Simulation summary

- half-Heusler TiIrAs in F-43m, at 2 GPa: HISS calculated VBM–CBM gap 2.08 eV